Calculated properties

* BaFe₂O₆Sr (space group P4/mmm), neutral missing strontium atom (v_Sr), 40-atom cell, from the pure elements: MS-B86bl (remark: doubtful: it includes the strain energy of another functional's geometry) formation energy 8.1 eV
* Al8P3As4Sb (space group Pm), neutral P vacancy (site 2 of 3), 64-atom cell, from the pure elements: hybrid DFT (HSE06) (remark: doubtful: it includes the strain energy of another functional's geometry) formation energy 4.3 eV
* C₄MoTi₇ (space group R3m), neutral missing titanium atom (v_Ti) (site 2 of 3), 24-atom cell, from the pure elements: hybrid DFT (HSE06) (remark: doubtful: it includes the strain energy of another functional's geometry) formation energy 4.4 eV
* BaPdP (space group P-6m2), neutral Ba vacancy, 24-atom cell, from the pure elements: rev-vdW-DF2 (remark: doubtful: it includes the strain energy of another functional's geometry) formation energy 4.4 eV
* Al₁₀CuMo₄Ni (space group Pmmm), neutral missing molybdenum atom (v_Mo) (site 2 of 3), 32-atom cell, from the pure elements: DFT (r2SCAN) formation energy 2.1 eV
* AuCu₅Pt₆ (space group Immm), neutral missing copper atom (v_Cu) (site 2 of 3), 36-atom cell, from the pure elements: hybrid DFT (HSE06) (remark: doubtful: it includes the strain energy of another functional's geometry) formation energy 1.7 eV
* AgCl₆Na (space group P-1), neutral lithium interstitial defect (Liᵢ), 32-atom cell, from the pure elements: DFT-PBEsol (remark: doubtful: it includes the strain energy of another functional's geometry) formation energy -3.1 eV
* CaCo₆Sb₄ (space group P-6m2), neutral missing cobalt atom (v_Co) (10-fold site), 33-atom cell, from the pure elements: DFT-PBEsol formation energy 0.0 eV
* CaP₄ (space group P2₁/c), neutral missing phosphorus atom (v_P) (3-fold site), 30-atom cell, Ca-rich: DFT (LDA) (remark: doubtful: it includes the strain energy of another functional's geometry) formation energy 1.4 eV
* CdO₄SiZn (space group Cm), neutral missing oxygen atom (v_O) (site 2 of 6), 28-atom cell, from the pure elements: DFT-PBEsol (remark: doubtful: a reported test of magnetic order or of stability may not show what is said of it) formation energy 4.6 eV
* Fr2MnCl4 (space group I4/mmm), neutral Mn vacancy, 28-atom cell, from the pure elements: OFR2 (remark: doubtful: it includes the strain energy of another functional's geometry) formation energy 2.3 eV
* NbP₆Ta₄W (space group Imm2), neutral missing phosphorus atom (v_P) (next to 2 Nb, 3 Ta and 1 W), 36-atom cell, from the pure elements: PET-OMat-S (machine-learned potential) formation energy 4.0 eV
* Si₆Sn (space group C2/m), neutral hydrogen interstitial defect (Hᵢ), 42-atom cell, Si-rich: DFT-PBEsol formation energy 1.2 eV
* GaPdRhTi (space group I-4m2), neutral missing gallium atom (v_Ga), 32-atom cell, from the pure elements: DFT-PBEsol formation energy 2.4 eV
* Cd₄Hg₃S₆Se (space group R3m), neutral selenium-on-sulfur antisite defect (Se_S) (site 1 of 6), 42-atom cell, from the pure elements: DFT-PBEsol formation energy 0.2 eV
* Cs₂Ni₃S₄ (space group Fmmm), neutral interstitial sulfur (Sᵢ), 36-atom cell, from the pure elements: SevenNet-l3i5 (machine-learned potential) formation energy 0.7 eV
* Ga₂SSe (space group R3m), neutral gallium-on-sulfur antisite defect (Ga_S), 28-atom cell, from the pure elements: PET-OMat-S+D3(BJ) (machine-learned potential) formation energy 3.1 eV
* CoH₆LaSr (space group F-43m), neutral interstitial lanthanum (Laᵢ), 36-atom cell, from the pure elements: hybrid DFT (HSE06) (remark: doubtful: it includes the strain energy of another functional's geometry) formation energy 5.2 eV
* Al₃Ni₂V (space group P4/mmm), neutral missing aluminum atom (Va_Al) (13-fold site), 24-atom cell, from the pure elements: vdW-DF2 formation energy 2.3 eV
* C₂Ge₃ (space group I-4m2), neutral missing germanium atom (v_Ge) (site 4 of 4), 50-atom cell, Ge-rich: DFT (r2SCAN) formation energy -4.6 eV
* Na3AuIn2 (space group Fd-3m), neutral In vacancy, 24-atom cell, from the pure elements: optB88-vdW (remark: doubtful: it includes the strain energy of another functional's geometry) formation energy 1.0 eV
* CoGeNiZn (space group F-43m), neutral missing zinc atom (v_Zn), 32-atom cell, from the pure elements: r2SCAN+rVV10 (remark: doubtful: it includes the strain energy of another functional's geometry) formation energy 0.9 eV
* N₆Nb₅Zr (space group P-6m2), neutral missing nitrogen atom (v_N) (site 3 of 3), 48-atom cell, from the pure elements: r2SCAN+SOC (remark: doubtful: it includes the strain energy of another functional's geometry) formation energy 3.3 eV
* CdHg₃S₂Te₂ (space group R3m), neutral missing cadmium atom (v_Cd), 32-atom cell, from the pure elements: PET-OMat-S (machine-learned potential) formation energy 1.7 eV
* Al₅CuTi (space group R3m), neutral oxygen interstitial defect (Oᵢ), 28-atom cell, from the pure elements: DFT (r2SCAN) formation energy -3.0 eV
* ZrTiMoCu (space group F-43m), neutral Cu-on-Zr antisite, 32-atom cell, from the pure elements: r2SCAN+rVV10 formation energy 1.4 eV
* MgCdZn2O4 (space group I-42m), neutral Zn-on-Cd antisite, 32-atom cell, from the pure elements: PET-OMat-S (machine-learned potential) formation energy -0.8 eV
* GeSi₂ (space group Amm2), neutral missing silicon atom (v_Si) (site 4 of 4), 36-atom cell, Ge-rich: PET-OMat-S (machine-learned potential) formation energy 2.9 eV
* Rb2KPdF6 (space group I4/m), neutral F vacancy (2-fold site), 30-atom cell, from the pure elements: DFT (r2SCAN) formation energy 2.8 eV
* MgZrTiO5 (space group Cm), neutral Ti-on-Zr antisite (site 1 of 2), 48-atom cell, from the pure elements: MS1 (remark: doubtful: it includes the strain energy of another functional's geometry) formation energy 0.7 eV
* AsCaMn₂N (space group Cmcm), neutral boron interstitial defect (Bᵢ), 30-atom cell, from the pure elements: DFT-PBEsol (remark: doubtful) formation energy 1.8 eV
* Ag₂AlInPd₂Zr₂ (space group P-4m2), neutral missing indium atom (v_In), 32-atom cell, from the pure elements: hybrid DFT (HSE06) (remark: doubtful: it includes the strain energy of another functional's geometry) formation energy 3.0 eV